Calculated properties

Calculations on the (110) face of RhInBi [F-43m, #216] (16.0 Å thin film) with LDA yield a theoretical band gap of 0.00 eV. Calculations on a neutral In-on-As antisite (site 2 of 4) in InGa4As4Sb [Cm] (30-atom cell, from the pure elements) with LDA yield a defect formation energy of 2.09 eV. With PET-MAD-S 1.6 (machine-learned potential), we obtain for W7Ag [Cmmm] (remark: doubtful: the cell is unstable against strain in DFT) a shear modulus (Hill average) of 74.64 GPa, a Young's modulus (Hill average) of 201.1 GPa, a Poisson's ratio (Hill average) of 0.347, a longitudinal speed of sound in a polycrystal of 4.208 km/s, a transverse speed of sound in a polycrystal of 2.036 km/s and an elastic Debye temperature of 269.9 K. Calculations on Cs2AuBr7 [I4/mmm, #139] with PET-OMAD-S+D3(BJ) (machine-learned potential) yield an energy of formation of -1.13 eV per atom. Calculations on the (001) face of TaVB3 [Cmcm, #63] (6.1 Å thin film) with HSE yield a work function of 4.67 eV. With SOGGA, we obtain for a (100)-oriented slab of Zr4N5 (ca. 11 Å thick, outermost nitrogen exchanged for phosphorus) a density of states within about 0.2 eV of the Fermi level of 0.163 states/eV per atom. Calculations on the (101) face of TaPd5Al4 [P4/mmm, #123] (8.7 Å thin film) with HSE yield a theoretical band gap of 0.00 eV. Calculations on Pb3Zn2S2Te3 [Cm, #8] with r²SCAN+rVV10 yield a mean electron mass of 0.27 electron masses. With HSE, we obtain for the (101) surface of TaAs2 [I4/mmm] (9.5 Å film) a work function of 4.89 eV. Calculations on a molybdenum dopant on a niobium site in Zr3NbN4 [R-3m, #166] (substitution level 1/4) with GGA-PBEsol yield a substitution energy of 1.70 eV. With GGA-PBEsol, we obtain for Zr2RuGa3 [P6_3/mmc, #194] (remark: without LO-TO splitting) a top optical phonon of 309 cm⁻¹. Calculations on RuCuAl4 [P4/mmm] (under +0.75% of biaxial strain in the (001) plane) with LDA yield a density of states within about 0.4 eV of the Fermi level of 0.484 states/eV per atom. With LDA, we obtain for a neutral S-on-P antisite in a sheet of AuPS2 (32-atom cell) (remark: doubtful: the moment doesn't fit the electron count, so bands are partly filled on this k-mesh) a net spin moment of the cell of 0.650 μB and a largest spin moment on one atom of 0.104 μB. With HSE, we obtain for TaNb3Ru12 [Im-3m, #229] a bulk modulus of 307 GPa. Calculations on a gold dopant on a zinc site in Ti5ZnGa2 [C2/m, #12] (substitution level 1/4) with HSE yield a substitution energy of -0.58 eV. With HISS, we obtain for a neutral sulfur monovacancy in a sheet of RuS (periodic cell with 36 atoms) (remark: doubtful) a work function of 5.23 eV. With r²SCAN+D3(BJ), we obtain for Ti substituting for Zr (site 1 of 2) in Zr2InAl [I-4m2] (1 in 18) a substitution energy of 0.33 eV. Calculations on MgAu3Zn4 [C2/m, #12] with BEEF-vdW (remark: doubtful: it includes the strain energy of another functional's geometry) yield an energy of formation of -0.21 eV per atom. Calculations on Pd substituting for Ir in Y4RuIr [C2/c] (1 in 4) with r²SCAN yield a lattice constant a of 8.978 Å, a lattice constant b of 13.00 Å, a lattice constant c of 6.358 Å, a mean distance from the doped site to its 8 nearest neighbours of 3.028 Å and a change in volume per atom of 0.711 %. Calculations on ZrTiSn [I4/mmm, #139] with PBEsol+DMFT yield a theoretical band gap of 0.00 eV. With PET-OMat-S (machine-learned potential), we obtain for MoVC2 [P-3m1] an elastic constant C44 of 207.9 GPa, a Poisson's ratio (Hill average) of 0.248, a longitudinal speed of sound in a polycrystal of 8.765 km/s, a transverse speed of sound in a polycrystal of 5.072 km/s and an elastic Debye temperature of 779.8 K. Calculations on a neutral I vacancy (next to 3 K and 3 Rb) in RbK2I3 [P-3m1] (24-atom cell) with HSE yield a theoretical widest gap near the Fermi level of 3.625 eV, a theoretical gap between filled and empty levels of 0.317 eV, a net spin moment of the cell of 1 μB and a largest spin moment on one atom of 0.009 μB. With GGA-PBEsol, we obtain for a neutral antimony antisite on the aluminum site (site 4 of 5) in InAl5P5Sb [Cm, #8] (vs. pure elements, 36 atoms/cell) a defect formation energy of 2.13 eV. With r²SCAN, we obtain for the neutral strontium self-interstitial in SrZr2Pt2 [I4/mmm, #139] (periodic cell with 25 atoms) (remark: doubtful: the average over energy may be far from the value at the Fermi level itself, and can even change the other way) a density of states within about 0.4 eV of the Fermi level of 0.560 states/eV per atom. Calculations on FePt2Ni [C2/m, #12] with r²SCAN+rVV10 yield a density of states within about 0.4 eV of the Fermi level of 0.632 states/eV per atom, a spin polarisation near the Fermi level of -55.65 % and a largest spin moment on one atom of 3.493 μB. With HSE, we obtain for a neutral Ga vacancy in GaAl7N8 [Amm2] (64-atom cell) a theoretical gap between filled and empty levels of 0.000 eV. Calculations on a sheet of Ti2PSe2 [R-3m] (1 layer) with r²SCAN+D3(BJ) yield a cleavage energy of 0.50 J/m². With r²SCAN, we obtain for a nitrogen dopant on an oxygen site (site 1 of 2) in K2Zn3O4 [C2/c, #15] (substitution level 1/16) a net spin moment of the cell of 1 μB and a largest spin moment on one atom of 0.584 μB. With r²SCAN+SOC, we obtain for a lanthanum dopant on a strontium site (15-fold site) in Sr3Ir2Ga4 [C2/m, #12] (substitution level 1/12) a density of states within about 0.4 eV of the Fermi level of 0.565 states/eV per atom. Calculations on Ge6SSe3Te2 [P3m1] with r²SCAN yield a lattice constant a of 3.987 Å and a lattice constant c of 21.42 Å. Calculations on Sr2PtZn [Amm2] with r²SCAN yield a volume of 28.6 Å³ per atom. With r²SCAN+rVV10, we obtain for a bismuth dopant on a platinum site in ZrPtSe2Te2 [P-3m1, #164] (substitution level 1/4) a lattice constant a of 3.903 Å, a lattice constant c of 12.59 Å, a mean distance from the doped site to its 6 nearest neighbours of 2.965 Å and a change in volume per atom of 5.069 %.